Formula & Symmetry & Case & Method & Remark & Result \\
\hline
Zn$_4$AuZr & P6/mmm & neutral zinc on the zirconium site, 36-atom cell, chemical potentials of the pure elements & r2SCAN+SOC & doubtful: it includes the strain energy of another functional's geometry & E$_f$ 2.1 eV \\
Ti3Se4 & P63/m & Y substituting for Ti, 1 in 12 & HSE12 & - & N(E) within ~0.4 eV of E$_F$ 0.326 states/eV per atom \\
InSc$_6$YN$_8$ & R3m & neutral vacant nitrogen site (site 1 of 8), supercell of 48 atoms & r2SCAN+rVV10 & - & theoretical maximum bandgap in the neighbourhood of the Fermi energy 0.533 eV; theoretical gap between the highest occupied and lowest unoccupied levels 0.000 eV \\
trigonal InNa$_3$Cl$_6$ & P$\bar{3}$1c & (0001) slab, 6.2 Å slab & HSE06 hybrid DFT & - & surface formation energy 0.2 J/m^2 \\